Computed values

crystal  symmetry  theory  remark  energy of mixing from TiTaC2 and TiNbC2 in the P2/m structure [meV/atom]
Ti3TaNb2C6  P2/m  DFT (PBE)  doubtful: it includes the strain energy of another functional's geometry  0.851